DFT results

Q: What does HSE06 at r2SCAN's lattice give for B on Si's site in β-Si3N4 in P63/m (charge 0, Cs symmetry)?
A: The mean distance from B to 3 N neighbours (for the defect's B, 84-site cell, one k-point) is 1.577 Å.